DFT results

Compound & Symmetry & Case & Theory & Remark & Result & measured \\
\hline
PdNiGeSi & Pm, no. 6 & uniaxially strained by +1.6% along [100] & DFT-PBE & - & DOS within ~0.2 eV of E$_F$ 0.304 states/eV per atom & - \\
WSbI & P$\bar{6}$m2, no. 187 & P = 3 GPa & DFT-r2SCAN & - & DOS within ~0.2 eV of E$_F$ 0.846 states/eV per atom & - \\
Pt$_2$GeSi & P2$_1$, no. 4 & using the Co$_2$GeSi cell parameters & BLYP & - & DOS within ~0.2 eV of E$_F$ 0.254 states/eV per atom & - \\
Hg2BiCl & R3m & at 0.5 GPa & DFT-PBE & - & DOS within ~0.2 eV of E$_F$ 0.200 states/eV per atom & - \\
Mg$_4$CuSe$_5$ & I4/mmm, no. 139 & +1.5% isotropic strain within the (001) plane & DFT-r2SCAN & - & DOS within ~0.2 eV of E$_F$ 0.321 states/eV per atom & - \\
LaPd2Si3 & P6/mmm & on the lattice of LaPd2Ga3 & DFT-r2SCAN & - & DOS within ~0.2 eV of E$_F$ 0.388 states/eV per atom & - \\
CoTi & Pm$\bar{3}$m, no. 221 & - & LAK & doubtful & DOS within ~0.2 eV of E$_F$ 0.511 states/eV per atom; mean Fermi speed 4.305 10⁵ m/s; spin polarization ratio near the Fermi energy 68.89 %; maximum atom-resolved spin moment 1.651 μ_B & - \\
MoReS$_4$ & Pm, no. 6 & - & PBE+D3(BJ) & - & DOS within ~0.2 eV of E$_F$ 0.470 states/eV per atom & - \\
Ti$_6$GaBSb & P$\bar{6}$, no. 174 & - & DFT-r2SCAN & - & DOS within ~0.2 eV of E$_F$ 0.610 states/eV per atom & - \\
Ti$_5$CN$_4$ & R$\bar{3}$m, no. 166 & - & DFT-PBE & - & DOS within ~0.2 eV of E$_F$ 0.370 states/eV per atom & - \\
YPd$_2$Si$_2$ & I4/mmm, no. 139 & using the YNi$_2$Si$_2$ cell parameters & DFT-PBEsol & - & DOS within ~0.2 eV of E$_F$ 0.445 states/eV per atom; shear modulus (VRH average) 80.33 GPa; E$_{Hill}$ 218.1 GPa; C11 334.5 GPa; C12 164.1 GPa; C13 241.4 GPa & - \\
WMoSiN & Pmm2, no. 25 & uniaxially strained by +2% along [010] & DFT-PBEsol & - & DOS within ~0.2 eV of E$_F$ 0.394 states/eV per atom; mean Fermi speed 3.867 10⁵ m/s; energy relative to the unstrained structure 3.594 meV atom⁻¹; uniaxial stress (+ tensile, − compressive) 5.266 GPa & - \\
Hf$_2$AlTiC$_4$ & Pmmm, no. 47 & uniaxially strained by -0.5% along [100] & DFT (LDA) & - & DOS within ~0.2 eV of E$_F$ 0.321 states/eV per atom; energy relative to the unstrained structure 0.310 meV atom⁻¹; uniaxial stress (+ tensile, − compressive) -1.875 GPa & - \\
WMoGe$_2$Si$_2$ & C2/m, no. 12 & +0.75% isotropic strain within the (010) plane & DFT-PBE & - & DOS within ~0.2 eV of E$_F$ 0.156 states/eV per atom & - \\
elemental iron & Im$\bar{3}$m, no. 229 & (001)-plane biaxial strain: +1.6%, cell clamped out of plane & DFT (LDA) & - & DOS within ~0.2 eV of E$_F$ 1.028 states/eV per atom; mean Fermi speed 4.094 10⁵ m/s; spin polarization ratio near the Fermi energy 36.50 %; maximum atom-resolved spin moment 1.996 μ_B; energy relative to the unstrained structure 8.615 meV atom⁻¹; direction-averaged in-plane stress σ$_{ip}$ (positive for tension) 8.339 GPa & unstrained Fe (Im-3m): ordered moment 2.18 μB (for Fe, spin moment, 3d plus 4s, neutron diffraction) \\
GeSi3C6 & R3m & at 2 GPa & DFT-r2SCAN & doubtful & DOS within ~0.2 eV of E$_F$ 0.162 states/eV per atom & - \\
ThPt$_2$Ge$_2$ & P4/nmm, no. 129 & +2% isotropic strain within the (001) plane & DFT-r2SCAN & - & DOS within ~0.2 eV of E$_F$ 0.383 states/eV per atom; direction-averaged in-plane stress σ$_{ip}$ (positive for tension) 3.270 GPa & - \\
MnCo2NiB4 & Pm & - & DFT (LDA) & - & DOS within ~0.2 eV of E$_F$ 0.506 states/eV per atom; spin polarization ratio near the Fermi energy -3.42 %; maximum atom-resolved spin moment 0.508 μ_B & - \\
CoPt$_2$NiSi$_4$ & Pm, no. 6 & +4.5% isotropic strain within the (001) plane & DFT-r2SCAN & - & DOS within ~0.2 eV of E$_F$ 0.309 states/eV per atom & - \\
Fe$_3$Co$_5$ & Pmm2, no. 25 & - & DFT-r2SCAN & - & DOS within ~0.2 eV of E$_F$ 0.964 states/eV per atom; spin polarization ratio near the Fermi energy -75.19 %; maximum atom-resolved spin moment 2.658 μ_B & - \\
PtTe & R$\bar{3}$m, no. 166 & +0.5% isotropic strain within the (0001) plane & DFT-r2SCAN & - & DOS within ~0.2 eV of E$_F$ 0.464 states/eV per atom; mean Fermi speed 8.050 10⁵ m/s & - \\
Ti3Al5 & Pmmm & - & DFT-PBE & - & DOS within ~0.2 eV of E$_F$ 0.580 states/eV per atom & - \\
TiNiSi$_2$ & P4/mmm, no. 123 & (001)-plane biaxial strain: +3%, cell clamped out of plane & DFT-PBE & - & DOS within ~0.2 eV of E$_F$ 0.504 states/eV per atom; energy relative to the unstrained structure 23.14 meV atom⁻¹; direction-averaged in-plane stress σ$_{ip}$ (positive for tension) 9.098 GPa & - \\
SrZn$_2$Ge$_2$ & I4/mmm, no. 139 & uniaxially strained by +1% along [100] & DFT-r2SCAN & - & DOS within ~0.2 eV of E$_F$ 0.175 states/eV per atom; energy relative to the unstrained structure 0.530 meV atom⁻¹; uniaxial stress (+ tensile, − compressive) 0.875 GPa & - \\